Ti adatom overlayer on Si-terminated TiSi2(111) (C54 phase), periodic surface cell of 1.36 square nanometres; rev-vdW-DF2 (remark: not checked against measurements; the surface itself rearranges; at best metastable in rev-vdW-DF2; lies above a mixture of thinner and denser layers in rev-vdW-DF2; may be far too high, as forms that rebuild the surface were set aside); mean formation energy per adsorbate (8.8 per nm², against Ti(s)) -0.03 eV
an adlayer of NH on Si-terminated hexagonal MoSi2(10-11), 1.07 nm² cell; RPBE//rev-vdW-DF2 (remark: not checked against measurements; the surface itself rearranges); mean formation energy per adsorbate (13.1 per nm², against NH3(g) and H2(g)) 0.06 eV; mean formation energy per adsorbate (15.9 per nm², against NH3(g) and H2(g)) 0.15 eV
N adlayer on the Rh(211) surface, periodic surface cell of 1.07 square nanometres; rev-vdW-DF2; mean formation energy per adsorbate (0.9 per nm², against N2(g)) -0.65 eV; mean formation energy per adsorbate (3.7 per nm², against N2(g)) -0.45 eV; mean formation energy per adsorbate (5.6 per nm², against N2(g)) -0.30 eV; mean formation energy per adsorbate (7.5 per nm², against N2(g)) -0.15 eV
(110) facet of CoSi2, Co/Si-terminated, with adsorbed Co atoms, periodic surface cell of 1.21 square nanometres; optB88-vdW//rev-vdW-DF2 (remark: not checked against measurements; the surface itself rearranges; lies above a mixture of thinner and denser layers in rev-vdW-DF2; may be far too high, as forms that rebuild the surface were set aside); mean formation energy per adsorbate (19.8 per nm², against Co(s)) 0.25 eV